Relaxed structures from a DFT study of the etch step (*O)2Si(OH)2 + H2O(g) → (*O)Si(OH)3 + *OH (H2O breaking the Si-O back bond, with a neighbouring group of the surface as the proton's relay; once the site has reacted with 1 H2O) on amorphous Si2N2O with 1.7 NH2, 3.4 OH and 3.4 NH per nm²

They can include metastable forms, forms that only their symmetry keeps from distorting, and reference structures, such as a clean host or a free molecule. Many lattices were held, and may come from another functional. Learned potentials proposed many of the starting structures, and made any amorphous part.

A slab (27 H, 37 N, 21 O and 35 Si atoms), relaxed in r2SCAN+rVV10 with the first 43 atoms held:
120
Lattice="10.922 0 0 0.0679 10.7905 0 0 0 27.5" pbc="T T F"
H 0.708 9.594 6
H 10.115 7.177 6.79
N 0.896 10.101 6.853
H 7.609 5.787 6.981
H 4.85 7.588 7.139
H 3.106 3.447 7.18
H 0.412 4.178 7.151
H 6.426 8.573 7.28
H 3.903 5.499 7.486
H 7.761 3.693 7.649
O 9.733 1.228 7.785
H 4.053 0.94 7.923
N 7.094 8.241 7.956
Si 10.594 10.637 7.956
N 2.712 3.195 8.079
Si 4.576 6.609 8.206
Si 7.427 6.565 8.23
Si 10.137 7.73 8.165
N 9.49 9.339 8.226
N 7.232 0.273 8.261
Si 1.631 9.395 8.302
H 3.095 9.39 8.338
N 7.762 3.069 8.437
Si 1.142 3.917 8.402
H 6.286 0.528 8.525
Si 8.35 1.501 8.583
N 0.922 7.84 8.628
Si 3.59 1.934 8.909
Si 7.85 9.495 8.861
N 6.018 6.035 9.082
N 8.939 6.819 9.06
N 0.775 10.541 9.269
N 3.588 7.161 9.469
O 0.424 2.97 9.571
N 1.164 5.246 9.554
Si 1.85 6.815 9.665
O 4.874 2.335 9.835
O 2.588 1.441 10.069
Si 8.107 3.356 10.133
N 8.503 1.684 10.305
N 9.365 4.446 10.44
Si 9.002 6.091 10.548
Si 0.161 4.258 10.594
Si 1.459 0.44 10.608
N 7.649 9.654 10.607
Si 6.161 5.46 10.726
N 6.684 3.826 10.953
Si 7.76 0.533 11.237
Si 3.835 7.16 11.188
Si 5.561 2.568 11.3
O 10.341 6.594 11.293
N 2.106 7.251 11.347
O 2.46 10.035 11.266
N 7.519 6.311 11.381
O 4.785 5.863 11.491
N 0.419 1.033 11.882
N 6.267 1.105 11.945
N 0.137 9.102 12.033
O 4.412 8.345 12.146
Si 1.808 8.779 12.056
N 0.401 4.001 12.334
Si 7.957 9.221 12.32
O 4.637 3.326 12.38
Si 10.429 7.644 12.541
N 8.793 10.741 12.521
Si 10.458 10.596 12.656
Si 0.832 2.396 12.877
Si 8.004 6.434 13.016
N 8.831 7.928 12.954
N 2.453 2.188 13.275
Si 5.93 0.205 13.43
N 6.638 9.355 13.42
Si 3.658 3.352 13.646
Si 3.996 8.98 13.645
Si 10.747 5.091 13.708
N 0.372 6.757 13.697
N 2.319 8.681 13.703
N 4.334 10.686 13.735
N 8.991 5.191 13.756
O 3.161 4.818 14.102
O 0.02 2.072 14.316
N 6.867 6.502 14.271
O 10.683 10.408 14.277
Si 3.205 1.074 14.391
O 6.646 1.051 14.636
Si 6.456 8.133 14.722
O 6.845 3.777 14.794
Si 1.38 7.685 14.771
N 4.132 2.397 14.984
H 9.364 2.368 15.023
Si 7.717 5.159 14.998
N 4.776 8.267 14.984
N 0.61 4.571 15.139
Si 0.365 0.729 15.247
H 4.259 7.496 15.413
N 2.028 0.486 15.451
Si 7.149 2.327 15.459
Si 2.241 5.031 15.469
H 0.331 3.705 15.574
H 10.676 8.966 15.621
H 4.829 2.453 15.705
O 8.74 2.316 15.777
N 2.37 6.698 15.769
O 0.528 8.473 15.921
O 7.348 8.447 16.048
H 2.318 10.544 16.116
H 3.116 3.331 16.525
H 5.035 9.848 16.535
N 8.082 5.394 16.634
H 6.943 9.126 16.631
O 10.648 0.767 16.722
H 2.209 6.929 16.746
H 9.748 1.124 16.757
O 2.774 4.207 16.762
O 6.378 2.187 16.904
H 8.167 6.368 16.909
H 5.666 0.314 17.144
H 8.808 4.838 17.065
O 5.592 10.155 17.269
H 6.473 2.926 17.516

A slab (27 H, 37 N, 21 O and 35 Si atoms), relaxed in r2SCAN+rVV10 with the first 43 atoms held:
120
Lattice="10.922 0 0 0.0679 10.7905 0 0 0 27.5" pbc="T T F"
H 0.708 9.594 6
H 10.115 7.177 6.79
N 0.896 10.101 6.853
H 7.609 5.787 6.981
H 4.85 7.588 7.139
H 3.106 3.447 7.18
H 0.412 4.178 7.151
H 6.426 8.573 7.28
H 3.903 5.499 7.486
H 7.761 3.693 7.649
O 9.733 1.228 7.785
H 4.053 0.94 7.923
N 7.094 8.241 7.956
Si 10.594 10.637 7.956
N 2.712 3.195 8.079
Si 4.576 6.609 8.206
Si 7.427 6.565 8.23
Si 10.137 7.73 8.165
N 9.49 9.339 8.226
N 7.232 0.273 8.261
Si 1.631 9.395 8.302
H 3.095 9.39 8.338
N 7.762 3.069 8.437
Si 1.142 3.917 8.402
H 6.286 0.528 8.525
Si 8.35 1.501 8.583
N 0.922 7.84 8.628
Si 3.59 1.934 8.909
Si 7.85 9.495 8.861
N 6.018 6.035 9.082
N 8.939 6.819 9.06
N 0.775 10.541 9.269
N 3.588 7.161 9.469
O 0.424 2.97 9.571
N 1.164 5.246 9.554
Si 1.85 6.815 9.665
O 4.874 2.335 9.835
O 2.588 1.441 10.069
Si 8.107 3.356 10.133
N 8.503 1.684 10.305
N 9.365 4.446 10.44
Si 9.002 6.091 10.548
Si 0.161 4.258 10.594
Si 1.454 0.444 10.613
N 7.642 9.643 10.597
Si 6.155 5.456 10.722
N 6.686 3.827 10.945
Si 7.772 0.53 11.24
Si 3.833 7.164 11.186
Si 5.573 2.559 11.291
O 10.339 6.6 11.294
N 2.103 7.255 11.346
O 2.457 10.037 11.264
N 7.515 6.301 11.392
O 4.783 5.864 11.491
N 0.425 1.04 11.898
N 6.252 1.076 11.903
O 4.415 8.352 12.134
Si 1.81 8.784 12.06
N 0.142 9.114 12.069
N 0.412 4.008 12.339
Si 7.959 9.202 12.295
O 4.701 3.333 12.407
Si 10.43 7.649 12.544
N 8.797 10.696 12.505
Si 10.457 10.614 12.685
Si 0.856 2.398 12.894
Si 7.998 6.432 13.023
N 8.828 7.917 12.954
N 2.491 2.199 13.26
H 8.725 3.432 13.269
Si 5.92 0.206 13.394
O 8.484 2.493 13.424
N 6.642 9.359 13.405
Si 3.685 3.354 13.642
Si 4.004 8.982 13.64
Si 10.792 5.104 13.706
N 0.382 6.766 13.696
N 2.332 8.68 13.702
N 4.338 10.686 13.719
N 9.012 5.192 13.757
O 3.162 4.814 14.097
N 6.903 6.518 14.325
O 10.661 10.471 14.313
Si 3.23 1.083 14.387
O 0.131 2.121 14.358
O 6.59 1.11 14.599
Si 6.454 8.163 14.705
Si 7.644 2.33 14.795
Si 1.396 7.691 14.77
N 4.168 2.411 15
N 4.786 8.242 14.954
O 6.997 3.825 15.099
Si 7.815 5.245 15.083
N 0.601 4.6 15.17
Si 0.394 0.789 15.274
N 2.056 0.48 15.438
H 5.086 2.342 15.401
H 4.265 7.488 15.403
H 0.379 3.659 15.471
Si 2.253 5.027 15.474
H 10.77 9.082 15.537
N 2.37 6.697 15.774
O 0.522 8.487 15.896
O 7.389 8.51 16.011
H 2.353 10.506 16.062
O 8.433 1.996 16.179
H 7.417 9.43 16.294
H 3.295 3.37 16.404
N 8.416 5.636 16.642
O 10.676 0.821 16.742
H 9.754 1.158 16.716
O 2.817 4.167 16.723
H 2.224 6.937 16.75
H 9.398 5.393 16.766
H 8.317 6.629 16.849
H 8.104 2.506 16.979
H 7.774 4.343 17.807
O 7.655 3.448 18.211
H 6.735 3.4 18.489

A slab (27 H, 37 N, 21 O and 35 Si atoms), relaxed in r2SCAN+rVV10 with the first 43 atoms held:
120
Lattice="10.922 0 0 0.0679 10.7905 0 0 0 27.5" pbc="T T F"
H 0.708 9.594 6
H 10.115 7.177 6.79
N 0.896 10.101 6.853
H 7.609 5.787 6.981
H 4.85 7.588 7.139
H 3.106 3.447 7.18
H 0.412 4.178 7.151
H 6.426 8.573 7.28
H 3.903 5.499 7.486
H 7.761 3.693 7.649
O 9.733 1.228 7.785
H 4.053 0.94 7.923
N 7.094 8.241 7.956
Si 10.594 10.637 7.956
N 2.712 3.195 8.079
Si 4.576 6.609 8.206
Si 7.427 6.565 8.23
Si 10.137 7.73 8.165
N 9.49 9.339 8.226
N 7.232 0.273 8.261
Si 1.631 9.395 8.302
H 3.095 9.39 8.338
N 7.762 3.069 8.437
Si 1.142 3.917 8.402
H 6.286 0.528 8.525
Si 8.35 1.501 8.583
N 0.922 7.84 8.628
Si 3.59 1.934 8.909
Si 7.85 9.495 8.861
N 6.018 6.035 9.082
N 8.939 6.819 9.06
N 0.775 10.541 9.269
N 3.588 7.161 9.469
O 0.424 2.97 9.571
N 1.164 5.246 9.554
Si 1.85 6.815 9.665
O 4.874 2.335 9.835
O 2.588 1.441 10.069
Si 8.107 3.356 10.133
N 8.503 1.684 10.305
N 9.365 4.446 10.44
Si 9.002 6.091 10.548
Si 0.161 4.258 10.594
Si 1.453 0.445 10.609
N 7.672 9.655 10.605
Si 6.161 5.46 10.732
N 6.686 3.823 10.952
Si 7.764 0.53 11.241
Si 3.83 7.172 11.186
Si 5.565 2.563 11.289
O 10.345 6.604 11.282
N 2.1 7.264 11.343
O 2.455 10.045 11.269
N 7.522 6.29 11.416
O 4.792 5.885 11.5
N 0.414 1.041 11.88
N 6.257 1.092 11.939
O 4.389 8.375 12.127
Si 1.809 8.791 12.064
N 0.137 9.117 12.074
O 4.619 3.344 12.326
N 0.435 4.021 12.315
Si 7.963 9.198 12.307
Si 10.439 7.639 12.545
N 8.778 10.741 12.55
Si 10.458 10.615 12.687
Si 0.825 2.412 12.867
N 8.84 7.914 12.947
Si 8.019 6.401 13.057
N 2.441 2.209 13.306
Si 5.898 0.159 13.403
N 6.61 9.309 13.359
Si 3.675 3.349 13.613
Si 10.814 5.087 13.697
N 0.412 6.755 13.685
N 2.32 8.695 13.71
Si 3.993 8.969 13.651
N 9.064 5.205 13.793
N 4.316 10.678 13.767
O 3.195 4.822 14.076
H 7.637 1.021 14.319
O 10.88 2.156 14.255
O 10.669 10.484 14.32
Si 3.204 1.1 14.42
N 7.012 6.55 14.424
O 6.721 0.919 14.636
Si 6.462 8.166 14.719
Si 1.399 7.687 14.772
N 4.239 2.397 14.925
N 4.788 8.202 14.935
N 0.662 4.579 15.15
Si 0.29 0.891 15.253
H 5.164 2.344 15.324
Si 8.126 5.473 15.264
H 4.269 7.459 15.401
N 1.969 0.622 15.487
H 0.386 3.685 15.531
Si 2.304 5.026 15.462
H 10.809 9.116 15.502
O 7.393 4.125 15.778
N 2.382 6.696 15.771
O 0.508 8.479 15.886
O 7.328 8.639 16.034
H 2.241 10.756 16.234
H 7.372 1.289 16.306
H 3.37 3.364 16.376
H 9.98 6.082 16.538
H 7.05 9.451 16.468
N 8.969 6.181 16.584
O 10.518 1.015 16.685
O 2.927 4.18 16.698
H 8.75 7.163 16.732
H 9.579 1.276 16.806
H 2.269 6.941 16.751
O 7.911 1.782 16.951
Si 7.314 3.291 17.193
O 5.751 3.042 17.565
H 5.161 3.791 17.695
H 8.551 4.896 17.992
O 8.183 4.045 18.316

A slab (27 H, 37 N, 21 O and 35 Si atoms), relaxed in r2SCAN+rVV10 with the first 43 atoms held:
120
Lattice="10.922 0 0 0.0679 10.7905 0 0 0 27.5" pbc="T T F"
H 0.708 9.594 6
H 10.115 7.177 6.79
N 0.896 10.101 6.853
H 7.609 5.787 6.981
H 4.85 7.588 7.139
H 3.106 3.447 7.18
H 0.412 4.178 7.151
H 6.426 8.573 7.28
H 3.903 5.499 7.486
H 7.761 3.693 7.649
O 9.733 1.228 7.785
H 4.053 0.94 7.923
N 7.094 8.241 7.956
Si 10.594 10.637 7.956
N 2.712 3.195 8.079
Si 4.576 6.609 8.206
Si 7.427 6.565 8.23
Si 10.137 7.73 8.165
N 9.49 9.339 8.226
N 7.232 0.273 8.261
Si 1.631 9.395 8.302
H 3.095 9.39 8.338
N 7.762 3.069 8.437
Si 1.142 3.917 8.402
H 6.286 0.528 8.525
Si 8.35 1.501 8.583
N 0.922 7.84 8.628
Si 3.59 1.934 8.909
Si 7.85 9.495 8.861
N 6.018 6.035 9.082
N 8.939 6.819 9.06
N 0.775 10.541 9.269
N 3.588 7.161 9.469
O 0.424 2.97 9.571
N 1.164 5.246 9.554
Si 1.85 6.815 9.665
O 4.874 2.335 9.835
O 2.588 1.441 10.069
Si 8.107 3.356 10.133
N 8.503 1.684 10.305
N 9.365 4.446 10.44
Si 9.002 6.091 10.548
Si 0.161 4.258 10.594
Si 1.455 0.442 10.608
N 7.665 9.657 10.601
Si 6.16 5.459 10.731
N 6.686 3.823 10.951
Si 7.766 0.533 11.246
Si 3.83 7.168 11.184
Si 5.567 2.562 11.291
O 10.345 6.602 11.284
N 2.101 7.259 11.344
O 2.455 10.041 11.266
N 7.521 6.288 11.418
O 4.791 5.879 11.499
N 0.415 1.037 11.88
N 6.27 1.105 11.957
O 4.393 8.371 12.119
Si 1.814 8.787 12.065
N 0.143 9.114 12.08
O 4.623 3.341 12.332
N 0.436 4.021 12.314
Si 7.962 9.199 12.299
Si 10.439 7.638 12.547
N 8.784 10.732 12.541
Si 10.457 10.611 12.685
Si 0.825 2.411 12.86
N 8.838 7.914 12.944
Si 8.017 6.402 13.059
N 2.438 2.209 13.301
N 6.609 9.314 13.347
Si 5.908 0.168 13.42
Si 3.674 3.344 13.614
Si 4.005 8.969 13.643
Si 10.82 5.089 13.695
N 0.414 6.756 13.688
N 2.331 8.688 13.709
N 4.313 10.678 13.749
N 9.07 5.209 13.79
O 3.196 4.819 14.075
O 10.88 2.159 14.252
O 10.662 10.483 14.322
Si 3.202 1.092 14.408
N 7.025 6.553 14.444
H 7.531 1.159 14.56
O 6.618 0.89 14.726
Si 6.478 8.184 14.713
Si 1.41 7.684 14.769
N 4.226 2.393 14.933
N 4.802 8.197 14.924
Si 0.291 0.893 15.242
N 0.662 4.577 15.151
H 5.16 2.294 15.307
Si 8.163 5.495 15.27
H 4.289 7.452 15.391
N 1.965 0.609 15.475
H 0.404 3.665 15.498
Si 2.306 5.021 15.461
H 10.836 9.13 15.475
O 7.528 4.106 15.829
N 2.385 6.689 15.775
O 0.521 8.489 15.88
O 7.362 8.732 15.985
H 7.281 9.684 16.127
H 2.232 10.707 16.189
H 3.377 3.348 16.317
N 8.967 6.274 16.574
H 8.867 7.287 16.575
O 10.51 1.03 16.674
O 2.93 4.151 16.683
H 9.953 6.045 16.662
H 9.637 1.448 16.809
H 2.278 6.939 16.753
Si 7.224 3.526 17.326
O 8.098 2.128 17.398
O 5.687 3.05 17.526
H 5.01 3.717 17.688
H 8.167 5.358 18.049
H 7.879 1.563 18.146
O 7.635 4.624 18.434

A slab (27 H, 37 N, 21 O and 35 Si atoms), relaxed in r2SCAN+rVV10 with the first 43 atoms held:
120
Lattice="10.922 0 0 0.0679 10.7905 0 0 0 27.5" pbc="T T F"
H 0.708 9.594 6
H 10.115 7.177 6.79
N 0.896 10.101 6.853
H 7.609 5.787 6.981
H 4.85 7.588 7.139
H 3.106 3.447 7.18
H 0.412 4.178 7.151
H 6.426 8.573 7.28
H 3.903 5.499 7.486
H 7.761 3.693 7.649
O 9.733 1.228 7.785
H 4.053 0.94 7.923
N 7.094 8.241 7.956
Si 10.594 10.637 7.956
N 2.712 3.195 8.079
Si 4.576 6.609 8.206
Si 7.427 6.565 8.23
Si 10.137 7.73 8.165
N 9.49 9.339 8.226
N 7.232 0.273 8.261
Si 1.631 9.395 8.302
H 3.095 9.39 8.338
N 7.762 3.069 8.437
Si 1.142 3.917 8.402
H 6.286 0.528 8.525
Si 8.35 1.501 8.583
N 0.922 7.84 8.628
Si 3.59 1.934 8.909
Si 7.85 9.495 8.861
N 6.018 6.035 9.082
N 8.939 6.819 9.06
N 0.775 10.541 9.269
N 3.588 7.161 9.469
O 0.424 2.97 9.571
N 1.164 5.246 9.554
Si 1.85 6.815 9.665
O 4.874 2.335 9.835
O 2.588 1.441 10.069
Si 8.107 3.356 10.133
N 8.503 1.684 10.305
N 9.365 4.446 10.44
Si 9.002 6.091 10.548
Si 0.161 4.258 10.594
Si 1.453 0.444 10.61
N 7.679 9.653 10.603
Si 6.163 5.461 10.735
N 6.686 3.822 10.952
Si 7.767 0.526 11.238
Si 3.829 7.169 11.186
Si 5.568 2.56 11.285
O 10.348 6.607 11.276
N 2.101 7.264 11.343
O 2.456 10.045 11.27
N 7.525 6.284 11.427
O 4.791 5.881 11.499
N 0.419 1.04 11.884
N 6.255 1.087 11.928
O 4.386 8.371 12.129
Si 1.813 8.791 12.068
N 0.141 9.117 12.083
O 4.627 3.334 12.329
N 0.431 4.025 12.312
Si 7.965 9.192 12.304
Si 10.443 7.634 12.544
N 8.778 10.74 12.552
Si 10.46 10.615 12.69
Si 0.82 2.421 12.867
N 8.844 7.912 12.946
Si 8.023 6.395 13.075
N 2.437 2.22 13.31
N 6.604 9.308 13.342
Si 5.892 0.151 13.384
Si 3.679 3.352 13.611
Si 10.82 5.08 13.712
N 0.419 6.748 13.681
N 2.323 8.692 13.716
Si 3.997 8.963 13.654
N 9.071 5.214 13.828
N 4.312 10.679 13.764
O 3.235 4.835 14.076
O 10.86 2.156 14.242
H 7.654 0.964 14.278
O 10.658 10.486 14.33
Si 3.197 1.101 14.411
N 7.037 6.571 14.45
O 6.737 0.916 14.609
Si 6.479 8.186 14.73
Si 1.4 7.677 14.77
N 4.24 2.393 14.927
N 4.799 8.205 14.936
N 0.729 4.536 15.109
Si 0.281 0.907 15.245
H 5.183 2.31 15.273
Si 8.173 5.532 15.327
H 4.286 7.464 15.411
N 1.96 0.628 15.483
Si 2.334 5.029 15.456
H 10.837 9.144 15.453
H 0.347 3.777 15.651
N 2.391 6.7 15.777
O 7.429 4.209 15.912
O 0.488 8.477 15.868
O 7.344 8.731 16.006
H 7.311 1.312 16.219
H 2.22 10.715 16.188
H 7.11 9.605 16.332
H 3.367 3.355 16.368
H 9.581 7.063 16.501
N 9.054 6.205 16.577
O 10.5 1.045 16.679
O 2.98 4.197 16.699
H 9.55 1.261 16.764
H 2.248 6.932 16.755
O 7.822 1.754 16.927
Si 7.281 3.272 17.22
H 5.104 3.853 17.528
H 9.057 5.798 17.499
O 5.72 3.119 17.631
O 8.224 3.919 18.379
H 8.27 3.47 19.226
